With r²SCAN, we obtain for CsCl-type MnPd (-3% biaxial strain in the (111) plane) (remark: not the ground state) a density of states within about 0.2 eV of the Fermi level of 0.495 states/eV per atom, a spin polarisation near the Fermi level of -45.82 %, a largest spin moment on one atom of 4.112 μB, an energy relative to the unstrained cell of 23.77 meV/atom and a mean in-plane stress, positive in tension of -8.884 GPa. In experiments on unstrained MnPd (CuAuI type, P4/mmm), the ordered moment is 4.4 μB (for Mn, 298 K, neutron diffraction).
With LDA, we obtain for TiPtGe [P4/nmm] (+0.75% biaxial strain in the (001) plane) a density of states within about 0.2 eV of the Fermi level of 0.331 states/eV per atom.
Calculations on Tl2AsBi [I-42d] (-1.2% biaxial strain in the (110) plane) with PBEsol yield a density of states within about 0.2 eV of the Fermi level of 0.169 states/eV per atom, an energy relative to the unstrained cell of 1.819 meV/atom and a mean in-plane stress, positive in tension of -0.703 GPa.
Calculations on FePt6Ni [P4/mmm] (+1% biaxial strain in the (001) plane) with SCAN+rVV10 yield a density of states within about 0.2 eV of the Fermi level of 0.824 states/eV per atom and a largest spin moment on one atom of 3.505 μB.
With r²SCAN, we obtain for FrHgCu2S2 [C2/m] a density of states within about 0.2 eV of the Fermi level of 0.548 states/eV per atom.
With HISS, we obtain for Co2Pd3Ni3 [Pmmm] (remark: doubtful: the cell isn't fully relaxed) a density of states within about 0.2 eV of the Fermi level of 0.232 states/eV per atom, a spin polarisation near the Fermi level of -6.89 % and a largest spin moment on one atom of 2.668 μB.
With HSE06, we obtain for PtTaNbTe6 [Cm] (+3% biaxial strain in the (001) plane) a density of states within about 0.2 eV of the Fermi level of 0.183 states/eV per atom.
Calculations on Ca5In [C2/m] with r²SCAN (remark: doubtful) yield a density of states within about 0.2 eV of the Fermi level of 0.839 states/eV per atom.
With LDA, we obtain for WN2 [R-3m] a density of states within about 0.2 eV of the Fermi level of 0.346 states/eV per atom and a mean Fermi velocity of 5.344 10⁵ m/s.
With vdW-DF-cx, we obtain for FeZnPb2O6 [R3] (+1.5% uniaxial strain along [0001]) a density of states within about 0.2 eV of the Fermi level of 0.276 states/eV per atom, a spin polarisation near the Fermi level of -15.31 % and a largest spin moment on one atom of 3.656 μB.
Calculations on CoNiGe2 [P21/m] with LDA yield a density of states within about 0.2 eV of the Fermi level of 0.531 states/eV per atom.
With WC, we obtain for WAs2 [C2/m] a density of states within about 0.2 eV of the Fermi level of 0.397 states/eV per atom.